| compound | symmetry | system | functional | remark | result | measured |
|---|---|---|---|---|---|---|
| Cs₂Rb₂OBr₂ | #139 | - | r2SCAN | doubtful | directionally averaged hole effective mass (harmonic mean) 1.371 m₀ | - |
| (112̄0)-oriented Dy₂O₂S surface | #164 | thickness t = 3.8 Å | PBEsol | - | magnetization M 2.00 μB per atom | - |
| Ir₃PtAl₄ | #123 | - | optB88-vdW | - | D(E) averaged from about 0.4 eV below to about 0.4 eV above EF 0.205 states/eV per atom | - |
| (100)-oriented TaPd surface | #129 | thickness t = 6.6 Å | CHGNet 0.3.0 (machine-learned potential) | - | surface formation energy 1.76 J m⁻² | - |
| alpha-SrSiO3 | C2/c | Cu substituting for Si (site 2 of 2), 1 in 6 | r2SCAN | - | energy of substitution 9.85 eV | - |
| La₂Cr₂CSi₂ | #139 | - | PBEsol | without LO-TO splitting | highest Γ-point phonon frequency 569 cm⁻¹ | - |
| Rh5Pt | P-62m | neutral Rh vacancy (next to 2 Pt and 10 Rh), 36-atom cell | r2SCAN+rVV10 | - | D(E) averaged from about 0.4 eV below to about 0.4 eV above EF 1.672 states/eV per atom | - |
| La5Ag4Cu | P4/mmm | (101) surface, 10.8 Å film | r2SCAN | - | work function φ 3.15 eV | - |
| Sc2Rh5AlB2 | P4/mbm | C substituting for B, 1 in 8 | r2SCAN | - | unit-cell edge length a 9.255 Å; c 3.050 Å; average nearest-neighbor distance at the 6-coordinate dopant site 2.167 Å; ΔV/V (per-atom volumes) -0.188 % | - |
| KMnCl₃ | #127 | - | r2SCAN | not the ground state | largest local magnetic moment (spin contribution) 4.554 μ_B | KMnCl3 (orthorhombic, Pnma): ordered moment 3.78 μB (for Mn, 1.4 K) |
| Zr2VC | P63/mmc | (11-20) surface, 8.0 Å film | PET-OMat-S (machine-learned potential) | - | surface formation energy 1.41 J m⁻² | - |
| Ti2Al | I4/mmm | - | r2SCAN | - | unit-cell edge length a 3.175 Å; c 9.865 Å | - |
| (010)-oriented TiIr₅ surface | #65 | thickness t = 11.6 Å | r2SCAN+SOC | - | surface formation energy 2.81 J m⁻² | - |
| BaSi₆ | #63 | - | LDA | - | D(E) averaged from about 0.4 eV below to about 0.4 eV above EF 0.346 states/eV per atom | - |
| (100)-oriented VW₄Si₃ surface | #140 | thickness t = 9.6 Å | r2SCAN+SOC | - | work function φ 4.75 eV | - |
| Mg2LaY2 | Cmcm | (001) surface, 8.2 Å film | HSE12s | - | D(E) averaged from about 0.2 eV below to about 0.2 eV above EF 1.131 states/eV per atom | - |
| VCo₂NiSi₅ | #156 | In_Si center (site 1 of 5), 1 in every 20 substituted | PBEsol | - | D(E) averaged from about 0.4 eV below to about 0.4 eV above EF 0.342 states/eV per atom | - |
| BeCu₂Br₄ | #121 | Te_Br center, 1 in every 20 substituted | r2SCAN | - | unit-cell edge length a 5.704 Å; c 10.41 Å; average nearest-neighbor distance at the 3-coordinate dopant site 2.423 Å; ΔV/V (per-atom volumes) 1.605 % | - |
| (112̄0)-oriented NiAs-type TiSe surface | - | thickness t = 8.4 Å | r2SCAN+SOC | - | D(E) averaged from about 0.2 eV below to about 0.2 eV above EF 0.772 states/eV per atom | - |
| CdZn7S7Se | P3m1 | Sb substituting for Se, 1 in 4 | SOGGA | doubtful: the moment doesn't fit the electron count, so bands are partly filled on this k-mesh | total magnetization of the cell 0.571 μ_B; largest local magnetic moment (spin contribution) 0.131 μ_B | - |
| Mg3TiRh4 | R-3m | (10-10) surface, 5.0 Å film | PET-OMAD-S (machine-learned potential) | - | surface formation energy 2.00 J m⁻² | - |
| SrCa₂N₂ | #164 | P_N center, 1 in every 12 substituted | HSE06 | - | calculated largest energy gap near the Fermi level 2.541 eV; calculated electronic gap between occupied and empty levels 2.541 eV | - |
| Ca₃Mg₇Ag₄ | #12 | Zn_Mg center (site 4 of 4), 1 in every 21 substituted | r2SCAN+rVV10 | - | energy of substitution -0.03 eV | - |
| (112̄0)-oriented KIrSe₂ surface | #166 | thickness t = 7.7 Å | PBEsol | - | CBM depth below vacuum 3.33 eV | - |
| In6GaN2As5 | Cm | - | PBEsol | doubtful: it relaxed to a cell whose proportions differ from the given one's by over 8% | D(E) averaged from about 0.4 eV below to about 0.4 eV above EF 0.119 states/eV per atom | - |
| (010)-oriented Mg₃SSe₂ surface | #71 | thickness t = 10.7 Å | BEEF-vdW | - | CBM depth below vacuum 3.27 eV | - |
| (110)-oriented Hf₃RuCu₂ surface | #123 | thickness t = 9.1 Å | PBEsol | - | D(E) averaged from about 0.2 eV below to about 0.2 eV above EF 0.823 states/eV per atom | - |
| NaLi3C2O6 | P-3m1 | - | PBEsol | - | V/N 10.7 A^3/atom | - |
| wurtzite AlN | P6_3mc | Bi substituting for Al, 1 in 36 | LDA | doubtful: it includes the strain energy of another functional's geometry | energy of substitution 7.16 eV | - |
| Cu2ZrS3 | C2/m | - | r2SCAN | - | formation energy per atom -1.05 eV per atom | - |
| GaB₄P₄Sb | #82 | neutral Sb_P center, 30 atoms/cell | r2SCAN | - | mean outward relaxation of the nearest neighbours around the defect 0.210 Å; largest atomic shift in the host crystal 0.212 Å | - |
| CdZn₅S₅Se | #146 | neutral Se_Zn center (site 2 of 3), 24 atoms/cell | HSE06 | - | calculated largest energy gap near the Fermi level 2.152 eV; calculated electronic gap between occupied and empty levels 2.152 eV | - |